First-principles data

Crystal, Case, Functional, Remark, Result
m-HfO2, "vacant O site paired with Hf-site Ca (Va_O–Ca_Hf), lowest-energy structure taken separately for each charge", HSE06, the supercell may bias an open shell's anisotropy; not checked against measurements, "lowest principal value of the elastic dipole tensor for q = -1, EF = E_VBM (positive = expansive) 4.5 eV; middle eigenvalue of the elastic dipole tensor, charge state -1, EF at the valence band maximum (positive for lattice expansion) 4.9 eV; largest principal elastic dipole component, q = -1, Fermi level referenced to and set at the VBM (positive sign for lattice dilation) 11.1 eV"
amorphous In-Ga oxide (In:Ga = 2:1), "O atom (bonded to 2 In and 1 Ga; to 2 In and 2 Ga without the defect; 3.26 Å from the defect) at two interstitial H from a split H2 (charge 0; as one H on metal and a hydroxyl; the metals nearest to either H are In at 1.7 Å, Ga at 2.5 Å, In at 2.7 Å, In at 2.8 Å and In at 3.0 Å)", r2SCAN, not checked against measurements; a learned potential made the glass; with the core hole its sign may differ, initial-state chemical shift of the O 1s binding energy from its mean in the defect-free film -0.30 eV; initial-state O 1s core-level shift (CLS) from the same atom's binding energy in the pristine structure -0.15 eV